low-cristobalite SiO2(101) carrying 4.9 Si-H moieties per nm², reaction Ru(tmm)(CO)3 → Ru(tmm)(CO)2* + CO (Ru(tmm)(CO)3 = tricarbonyl(trimethylenemethane)ruthenium), 1.63 nm² cell | r2SCAN+rVV10 | qB(reacting O, TS) from Bader charge analysis -1.68 e | qB(reacting Ru, TS) from Bader charge analysis 0.83 e | qB(reacting C, TS) from Bader charge analysis 1.17 e